First-principles data

- Al₂O₃–Ru₃Ag interface: r2SCAN (remark: a learned potential made the glass) work function of the metal surface exposed by separating the interface 4.191 eV, unrelaxed W_sep 0.963 J/m²
- Al₂O₃–crystalline Au₃Ru interface, interfacial oxygen 2 nm⁻²: r2SCAN (remark: a learned potential made the glass) work function of the metal surface exposed by separating the interface 5.581 eV, unrelaxed W_sep 1.277 J/m²
- crystalline NbAlN2 on amorphous HfO2: r2SCAN (remark: a learned potential made the glass) work function of the metal surface exposed by separating the interface 3.852 eV, unrelaxed W_sep 3.293 J/m²
- HfO₂–In₃Cu interface: r2SCAN (remark: a learned potential made the glass) work function of the metal surface exposed by separating the interface 4.026 eV, unrelaxed W_sep 0.395 J/m²